DFT results

Calculations on a surface Ru atom (bonded to H, 6 Al and 4 Ru; level with the adsorbate-free surface's top heavy atom; one of 2 alike) beside intact adsorbed Ti(NMe2)4 on clean RuAl(110) surface (at a coverage of 1.00/nm²) with r2SCAN ΔSCF on r2SCAN+rVV10 geometries (remark: its lab check passed, but had no case like this; its calibration, in a metal, may not carry over) yield a BE(Ru 3d5/2) relative to the Fermi edge with single-line experimental calibration of 278.52 eV.
Calculations on a surface Ru atom (bonded to 9 Ru, and to C of the adsorbate; 1.2 Å below the adsorbate-free surface's top heavy atom) beside reacted HfCp2Me2 (split into C11H13Hf (on O) and CH3 (on Ru)) on Ru(0001)-(2×2) with 0.25 ML of O in hcp sites (at a coverage of 0.99/nm²) with r2SCAN ΔSCF on r2SCAN+rVV10 geometries (remark: its lab check passed, but had no case like this; other products may be lower) yield a BE(Ru 3d5/2) relative to the Fermi edge with single-line experimental calibration of 279.65 eV, a Ru 3d5/2 binding energy shift relative to the substrate peak of -0.35 eV, an initial-state Ru 3d5/2 chemical shift referenced to the substrate signal of -0.32 eV and a ΔBE_final(Ru 3d5/2) vs. substrate peak of -0.03 eV.